DFT results

Compound, Space group, Case, Functional, Remark, Result
the reaction (EtCp)* + O* → cyclo[C(CHCH3)CHCHCHCH]* + OH* on Rh(211), -, -, r2SCAN+rVV10//rev-vdW-DF2, the same calculation in rev-vdW-DF2 missed its lab check; the slab's lower magnetic state isn't used, "ETS − EIS, with the reactants adsorbed separately as the initial state 1.09 eV"
MoSi2 (C11b structure) with Mo replaced by Mn at the (112)[1-10] STGB, -, boundary loaded with 2.44 solute atoms per nm², PBEsol + Landauer transport, "the same calculation in r2SCAN missed its lab check on pure metals' clean boundaries; what a magnetic solute adds depends strongly on the functional; the functionals differ on the solute's moment; may not be converged; sensitive to the cell, as the crystal has few channels", change in specific resistance relative to the clean grain boundary 8 fΩ m²; AR 21.7 fΩ m²; average probability of electron reflection 75.8 %; Landauer–Büttiker conductance per unit area 0.03496 ×10¹⁵ S/m²
gas-phase reaction InCl2(NEtMe) → InCl(NEtMe) + Cl, -, -, a collision-limit estimate on ωB97M-V//PBE0-D3(BJ), not checked against measurements, upper bound on log10(k∞/s⁻¹) at 200 °C -22.7; upper bound on log10(k∞/s⁻¹) at 300 °C -15.6; upper bound on log10(k∞/s⁻¹) at 400 °C -10.6
acid hydrolysis of the Zr–O bond in the ZrO2 cluster model Zr(OH)3-OZr(OH)3 by aqueous H3O⁺, -, "hydrolysis reaction, 3 additional explicit waters, etchant concentration 1 mol/L", r2SCAN-D4/SMD//B3LYP-D4, "this method missed its lab check; includes the metal's uptake of water; the metal may hold too few waters; forms with a further bridge, which can be much lower, were left out", ΔGRC relative to isolated reactants (T = 25 °C) -75.9 kJ/mol; G(TS) − ΣG(isolated reactants) for Zr–O bond cleavage at 25 °C -26.0 kJ/mol; Gibbs free energy change from the separated reactants to the product complex at 25 °C -64.2 kJ/mol
H-covered Si(001)-2×1 with rebonded SB steps, -, "reaction BH3(g) + H* → BH2* + H2(g) (exchange with a surface group; the two bonds swap partners) at a surface Si atom that is rebonded to a step, 4.73 nm² cell", r2SCAN+rVV10, the saddle covers only a later part of the step, "ZPE contribution to the surface reaction barrier Ea, referenced to the adsorbed reactant -0.14 eV; ZPE correction to the apparent activation barrier, measured from the separated reactants -0.01 eV"
O vacancy near the interface of nitrided SiO2 on Si(001), -, "1.1 Å into the Si from interface 1, total charge 0, reaction: Si-Si + H2 → Si-H + H-Si", r2SCAN + harmonic transition-state theory, one path at one site in one model; only H's modes are counted; no tunnelling; not checked against measurements, "ratio of forward rate constants for H and D, kf(H)/kf(D), at 125 °C 3.3; ratio of forward rate constants for H and D, kf(H)/kf(D), at 400 °C 2.5; KIE (kH/kD) of the reverse reaction at 125 °C 3.2; KIE (kH/kD) of the reverse reaction at 400 °C 2.1"
monoclinic HfO2, P21/c, "Br on O's site, on the O site with 3 Hf neighbours at a mean 2.08 Å, net spin 1 μB at charge 0 and 0 μB at charge -1", HSE06, the host also self-traps holes; such energies were too low in their lab check, vertical emission energy for radiative hole capture at charge state -1 4.82 eV
amorphous oxide of Ga and Zn in the atomic ratio 2:1, -, "Ga atom (bonded to 4 O at 1.80 to 1.93 Å) (the lower in coupling of 2 such), melt-quench model no. 2, without defects", r2SCAN, "such values missed their lab check; a learned potential made the glass; the sign means little, as η is near 1", ⁷¹Ga quadrupolar coupling constant C_Q -23.4 MHz; EFG asymmetry parameter η 0.91
InGaZnO4 in the amorphous phase, -, "O atom (bonded to 2 In and 1 Ga; 3.01 Å from the defect) at an O vacancy holding one H (charge +1; as H on metal; the missing O was bonded to 3 In and 1 Ga; nearest metals In at 2.2 Å, Ga at 2.3 Å, In at 2.3 Å, In at 2.7 Å and Ga at 3.6 Å)", LAK on r2SCAN geometries, such values missed their lab check; a learned potential made the glass, C_Q (e²qQ/h) of ¹⁷O 3.61 MHz
Se-substitutional In in freestanding ML InSe, -, -, HSE06, a further charge may be stable, stable charge state at midgap Fermi level 0.00 e; largest stable q (signed) 1 e; lower limit of the stable charge-state range -1 e
rock salt AlN with Sc on 4.17% of the cation sites, -, "stress-free, one quasi-random Al46Sc2N48 cell", r2SCAN+rVV10, -, lattice constant a 4.058 Å
amorphous oxide of In and Ga in the atomic ratio 1:1, -, "O vacancy (charge +1; the missing O was bonded to 1 In and 2 Ga; nearest metals Ga at 1.7 Å, Ga at 1.7 Å, In at 2.6 Å, In at 3.6 Å and In at 3.9 Å)", HSE06, not checked against measurements; a learned potential made the glass, Eq − ½(E_(q−1) + E_(q+1)) (> 0: charge state q never stable) 1.86 eV